r2SCAN run on MgLaNi2P2 (P-3m1), -0.5% isotropic strain within the (11-20) plane finished: volume = 15.9 Å³/atom
PET-OMat-S (machine-learned potential) run on CaReF6 (R-3), +2% biaxial strain in the (11-20) plane finished: lowest optical phonon at the zone centre (negative if imaginary) = 27.23 cm⁻¹
PET-OMat-S (machine-learned potential) run on HfRhPtMg (I-4m2) finished: formation energy = -0.91 eV/atom
r2SCAN run on MgNbZnNi (F-43m) finished: electron-phonon coupling constant λ = 0.680, electrons' mean free path at 300 K = 2.438 nm
HSE06 run on Zn2SnGePAs3 (P1) finished: density = 5.120 g/cm³, mean distance to the nearest neighbour = 2.420 Å, lattice constant a = 5.727 Å, lattice constant b = 5.744 Å, lattice constant c = 6.981 Å, mean distance from Ge to its 4 nearest neighbours = 2.423 Å
PBEsol run on Na2K (P63/mmc) finished: bulk modulus = 6 GPa
PET-OMAD-S (machine-learned potential) run on MgCuP (P6_3mc) (remark: doubtful: it relaxed to a cell whose proportions differ from the given one's by over 8%) finished: elastic Debye temperature = 366.7 K
r2SCAN+rVV10 run on Zr2PtPd (Cmmm) finished: calculated band gap = 0.00 eV
WC run on MgGaAlS2Te2 (P1) (remark: doubtful: it includes the strain energy of another functional's geometry) finished: formation energy = -0.74 eV/atom
r2SCAN run on Ag4Sn (C2/m) finished: density = 9.887 g/cm³, mean distance to the nearest neighbour = 2.909 Å, lattice constant a = 9.262 Å, lattice constant b = 4.261 Å, lattice constant c = 6.536 Å, β of the conventional cell = 134.2 °; vs expt.: Ag4Sn (Mg type (hP2), P63/mmc): density 10 g/cm³
HSE06 run on Zn2AsN3 (Cmc21) finished: calculated smallest direct gap = 3.126 eV
PET-OMat-S (machine-learned potential) run on ZnCdSSe (Cm) finished: formation energy = -0.68 eV/atom
PBEsol run on FrK2TaO4 (I-42m) finished: lowest optical phonon at the zone centre (negative if imaginary) = 47.37 cm⁻¹, mean electronic relative permittivity = 2.898, long-wavelength refractive index (mean over directions) = 1.702, birefringence (extraordinary less ordinary index) = -0.008
HSE06 run on LiPd2Sn (Fm-3m) finished: lowest optical phonon at the zone centre (negative if imaginary) = 115.0 cm⁻¹
r2SCAN run on Ge7Si5C2 (R3m) finished: volume = 18.7 Å³/atom
PBEsol run on Mg5ZnO6 (P-6m2), at 2 GPa finished: lowest optical phonon at the zone centre (negative if imaginary) = 117.8 cm⁻¹, mean lattice thermal conductivity at 300 K = 29.95 W/(m K), lattice thermal conductivity across the c axis at 300 K = 28.68 W/(m K), lattice thermal conductivity along the c axis at 300 K = 32.49 W/(m K), mean lattice thermal conductivity at 300 K with a single isotope of each element = 31.27 W/(m K)
PBEsol run on LaTeF (P6_3/mmc) (remark: doubtful) finished: static dielectric constant = 19.9
PET-OMAD-S (machine-learned potential) run on Hf3Al2B4 (R32), under uniaxial strain of +1.6% in the [1-100] direction finished: volume = 12.3 Å³/atom
DD-r2SCANH run on Cu2Ga2SeTe3 (C2), -2.4% biaxial strain in the (001) plane finished: calculated band gap = 1.26 eV
optB86b-vdW run on Ru4Ni2Al3Ga3 (I4/mmm) finished: density of states within about 0.4 eV of the Fermi level = 0.576 states/eV per atom
PBE0+SOC run on CsCuSe (Cmcm) finished: lowest optical phonon at the zone centre (negative if imaginary) = 23.04 cm⁻¹
v2-sregTM run on InGa3As4 (I-42m), 3 GPa finished: calculated smallest direct gap = 0.812 eV; vs expt.: In0.25Ga0.75As (alloy, F-43m): band gap 1.18 eV (film, strained on GaAs, optical measurement)
r2SCAN run on Hf3Pd2Zn (P4mm) finished: volume = 17.9 Å³/atom
PBEsol run on W2CrSi2C5 (P3m1), in the W2HfSi2C5 lattice finished: lowest optical phonon at the zone centre (negative if imaginary) = 54.74 cm⁻¹